When the germanium-nitrogen pair (Ge_Al–N_O) in alpha-alumina (charge +1, spin 1/2, about C1 symmetry) is calculated with PBEsol on HSE06 geometries, the net spin on all the Al atoms is 0.03 electrons, the net spin on all the Ge atoms is 0.00 electrons, the net spin on all the N atoms is 0.72 electrons and the net spin on all the O atoms is 0.26 electrons.
We ran hybrid DFT (HSE06) on iridium substituting for aluminum (Ir_Al) in wurtzite aluminum nitride (space group P63mc, hexagonal) (charge -2, spin 1, about C3v symmetry) and found that its net spin on all the Al atoms is 0.17 electrons, its net spin on all the Ir atoms is 1.33 electrons and its net spin on all the N atoms is 0.50 electrons.